{"formula": "orthorhombic InGa₃Se₄", "sg": "Pmm2", "case": "Sb_Se (site 2 of 4), 1 in 16", "xc": "r2SCAN+D3(BJ)", "remark": "doubtful", "net spin magnetic moment per cell [μ_B]": 0.188, "maximum spin magnetic moment on a single atom [μ_B]": 0.052}
{"formula": "tetragonal ScFeGe", "sg": "P4/nmm", "case": "neutral Sc_Ge, 24-atom cell", "xc": "HSE06", "electronic DOS in a window of about ±0.4 eV centered on the Fermi energy [states/eV per atom]": 0.409, "spin polarization near the Fermi level [%]": -17.41, "net spin magnetic moment per cell [μ_B]": 20.31, "maximum spin magnetic moment on a single atom [μ_B]": 3.063}
{"formula": "orthorhombic CuInS₂(100)", "sg": "Pnma", "case": "6.4 Å film", "lab value": "CuInS2 (chalcopyrite, I-42d): electron affinity = 4.04 eV", "xc": "r2SCAN", "CBM depth below vacuum [eV]": 4.4}
{"formula": "L21 TiCo₂Al", "case": "Zr_Ti, 1 in 8", "xc": "r2SCAN", "substitution energy [eV]": 0.6}
{"formula": "Hf3ZrBi2P2", "sg": "P3m1", "case": "Sb substituting for Bi (next to 6 Hf), 25% Sb", "xc": "SCAN", "electronic DOS in a window of about ±0.4 eV centered on the Fermi energy [states/eV per atom]": 0.298}
{"formula": "tetragonal YBiO₂F₂", "sg": "P4̄m2", "case": "neutral v_F, 24-atom cell", "xc": "PBEsol", "net spin magnetic moment per cell [μ_B]": 0.969, "maximum spin magnetic moment on a single atom [μ_B]": 0.101}
{"formula": "tetragonal Sc₄AsSe₄(110)", "sg": "I4/m", "case": "12.0 Å film", "xc": "LDA", "calculated energy gap [eV]": 0.0}
{"formula": "LaPdGe₂", "case": "(001)-cut slab, about 9 Å thick", "xc": "PBEsol", "a [angstrom]": 4.349, "unit-cell parameter b [angstrom]": 17.29, "average distance from each atom to its closest neighbor [angstrom]": 2.652, "distance between the outermost atomic planes [angstrom]": 6.765}